Crystal & Symmetry & Method & Result & expt. \\
\hline
Au2KSi2 & #139 & PBEsol, quasi-harmonic to first order & average linear thermal expansion coefficient at room temperature (PBEsol) 18.7 10⁻⁶/K; average Grüneisen parameter at room temperature (PBEsol) 2.11; isochoric thermal pressure coefficient at room temperature calculated with the PBEsol functional 4.22 MPa/K & - \\
CLu2Pb & #194 & r2SCAN meta-GGA & ΔHf -0.69 eV per atom & - \\
Na2O3Ti & #2 & r2SCAN meta-GGA & magnetic moment 0.00 μ_B/atom & - \\
Ba8(BrO3)(O2)2Br11 & Cm & r2SCAN+rVV10 & ΔHf -2.16 eV per atom & - \\
BaNb2O7Rb2 & #12 & r2SCAN meta-GGA & ΔHf -2.85 eV per atom & - \\
In2SiF6 & P-3m1 & r2SCAN+rVV10 & density 4.62 g/cc; decomposition energy ΔEd (compound minus competing phases) 15 meV per atom; atomization energy per atom 4.48 eV per atom & - \\
γ-bismuth tungsten oxide & - & r2SCAN meta-GGA & density 9.28 g/cc; decomposition energy ΔEd (compound minus competing phases) -44 meV per atom & density 9.5 g/cm³ \\
Si4OCl4 & Pm & r2SCAN+D4 & theoretical Kane energy at the minimum direct band gap 0.00 eV & - \\